compound, space group, system, method, remark, result
In2S5, Cc, -, r2SCAN, signs depend on the cell's orientation, second-harmonic coefficient (d11) -13.5 pm/V; second-harmonic coefficient (d32) -8.12 pm/V; second-harmonic coefficient (d33) 7.46 pm/V; second-harmonic coefficient (d12) -7.42 pm/V; second-harmonic coefficient (d13) 2.98 pm/V; second-harmonic coefficient (d31) -2.34 pm/V
VW4Se10, R3m, -, r2SCAN+rVV10, -, mean on site force constant (V) 222 N/m; mean on site force constant (W) 367 N/m; mean on site force constant (Se) 193 N/m
TaNbO2N2, C2/m, -, r2SCAN, -, mean on site force constant (Ta) 426 N/m; mean on site force constant (Nb) 425 N/m; mean on site force constant (O) 212 N/m; mean on site force constant (N) 280 N/m
m-Li2ZrO3, -, p-type transport, r2SCAN + SOC, -, Seebeck coefficient at 900 K (doping 1e+18 per cm³) 882 μV/K; Seebeck coefficient at 900 K (doping 1e+19 per cm³) 684 μV/K; Seebeck coefficient at 900 K (doping 1e+20 per cm³) 486 μV/K; Seebeck coefficient at 900 K (doping 1e+21 per cm³) 292 μV/K
Mg2SnSiAs4, I-4, -, r2SCAN+rVV10, without LO-TO splitting, top optical phonon 384 cm⁻¹
Ba2ZnSbN, P21/m, conduction-band electrons, r2SCAN + SOC, "The undoped crystal's own electrons and holes change the coefficient by 10 μV/K or more up to 10¹⁸ per cm³ at 600 K and up to 10¹⁹ at 900 K, and the second set's often at heavier doping and lower temperature too. Those values, of which some even have their sign reversed, hang on the gap, and on giving electrons and holes the same relaxation time. r2SCAN usually makes a gap too narrow. HSE06 gives these bands a gap of 0.96 eV", Seebeck coefficient at 900 K (doping 1e+18 per cm³) 144 μV/K; Seebeck coefficient at 900 K (doping 1e+19 per cm³) -254 μV/K; Seebeck coefficient at 900 K (doping 1e+20 per cm³) -306 μV/K; Seebeck coefficient at 900 K (doping 1e+21 per cm³) -126 μV/K
Mg5MnSe6, C2/m, -, r2SCAN and PBEsol+U, -, static permittivity 19.5
cubic perovskite CsYbF3, Pm-3m, electrons, HSE06 + SOC, -, Seebeck coefficient at 900 K (doping 1e+18 per cm³) -516 μV/K; Seebeck coefficient at 900 K (doping 1e+19 per cm³) -333 μV/K; Seebeck coefficient at 900 K (doping 1e+20 per cm³) -151 μV/K
DyBi2O4Cl, P4/mmm, -, r2SCAN, -, vibrational free energy (50 K) 48 meV/atom; vibrational free energy (100 K) 45 meV/atom; vibrational free energy (200 K) 30 meV/atom; vibrational free energy (298 K) 6 meV/atom; vibrational free energy (600 K) -107 meV/atom; vibrational free energy (1000 K) -315 meV/atom
Bi2PdO4, P4/ncc, -, r2SCAN, -, rms displacement along one axis at 298 K (Bi) 0.094 Å; rms displacement along one axis at 298 K (Pd) 0.079 Å; rms displacement along one axis at 298 K (O) 0.102 Å
Y2GeRuO8, C2, -, r2SCAN, has imaginary modes, most imaginary phonon frequency -35 cm-1; highest phonon frequency 810 cm-1; highest longitudinal phonon frequency at gamma 799 cm-1
Li5Tl2, R-3m, -, r2SCAN, -, superconducting temperature at other mu star (0.10) 2.0 K; superconducting temperature at other mu star (0.16) 0.81 K
Cu2ScGaO4, P-3m1, at 300 kelvin, r2SCAN, -, median free path (heat carriers) 62 nm; median speed (heat carriers) 3.7 km/s; median lifetime (heat carriers) 15 ps
BaCaMgP2, Cmc21, -, HSE06 + SOC, -, undoped Seebeck coefficient with scattering by density of states (900 K) -482 μV/K
Ba3SrSi2, Pmc21, at 300 K, r2SCAN, -, lattice thermal conductivity 0.89 W/(m K); isotopically pure lattice thermal conductivity 0.89 W/(m K); lattice thermal conductivity in 100 nm grains 0.70 W/(m K); lattice thermal diffusivity 0.83 mm²/s; isochoric heat capacity 1.07 MJ/(m³ K); heat capacity weighted anharmonic linewidth percent of frequency 3.1
Y4Zr3O12, P1, -, r2SCAN, -, refractive indices for light polarised (at θ = 43° from z and φ = 68° from x) 2.035; refractive indices for light polarised (at θ = 74° from z and φ = 176° from x) 2.076; refractive indices for light polarised (at θ = 51° from z and φ = −81° from x) 2.081